crystal & space group & system & method & remark & result \\
\hline
In$_{4}$GaTe$_{3}$Se$_{2}$ & R$\bar{3}$m & (11$\bar{2}$0) slab, 8.4 Å thick film & HSE06 & - & vacuum work function 4.44 eV \\
CsRbBa$_{2}$AsSb & P4mm & - & LDA & doubtful: it includes the strain energy of another functional's geometry & Cs$_{2}$Ba$_{2}$AsSb–Rb$_{2}$Ba$_{2}$AsSb mixing energy (P4mm endmembers as reference) 0.845 meV atom⁻¹ \\
Sc$_{2}$NiAl$_{4}$Si$_{2}$ & - & (001)-oriented slab, film thickness ~9 Å, plane indexed on the ordered lattice, Mg replacing the outermost Sc atoms & optB88-vdW & doubtful & vacuum work function 3.17 eV \\
BaCuAlSi$_{2}$ & I$\bar{4}$m2 & - & r2SCAN & - & DOS near E$_{F}$ (about ±0.4 eV) 0.219 states/eV per atom \\
BaIn2Te4 & P4/nbm & - & r²SCAN+D3(BJ)-ATM & doubtful & effective mass of electrons 0.27 mₑ \\
body-centered cubic Ta & - & Na$_{\mathrm{Ta}}$, 1/32 substitution & r2SCAN & - & substitution energy E$_{sub}$ 3.59 eV \\
Ge$_{5}$Te$_{6}$ & C2/m & (110) slab, 5.8 Å thick film & mTASK & doubtful: the cells may differ in a second way, such as a distortion that only some of them made, so their differences needn't come from the stated change & vacuum work function 4.58 eV \\
Au3Cu7 & C2/m & (100) surface, 6.6 Å film & r2SCAN & - & DOS near E$_{F}$ (about ±0.2 eV) 0.309 states/eV per atom \\
AgCuNiSn & Ama2 & Au$_{\mathrm{Cu}}$, 1/8 substitution & r²SCAN-L & doubtful: it includes the strain energy of another functional's geometry & substitution energy E$_{sub}$ 0.08 eV \\
Ba2Au3Zn4Sn & C222 & Cd substituting for Zn (site 2 of 3), 1 in 12 & PET-MAD-S 1.6 (machine-learned potential) & - & substitution energy E$_{sub}$ 0.09 eV \\
In$_{2}$GaPAs$_{2}$ & P3m1 & neutral P$_{\mathrm{Ga}}$ (next to 3 As and 1 P), 48-atom cell, μ$_{i}$ = μ$_{i}$(pure element) & HSE06 & doubtful: it includes the strain energy of another functional's geometry & defect formation enthalpy ΔH$_{f}$ 2.63 eV \\
SnGe4SSe4 & R3m & - & PBEsol & - & hole eff. mass (directional harmonic avg.) 0.239 mₑ \\